interstitial H atom in the vicinity of the a-SiO2/a-InGaZnO4 interface, 4.1 Å from interface 2 in a-SiO2, bonded to 1 O for q = +1 and to 1 Si for q = -1
functional: HISS
remark: one site in one model; not converged with the cell's size; the same calculation in HSE06 missed its lab check
effective correlation energy U for defect charge q = 0: -2.29 eV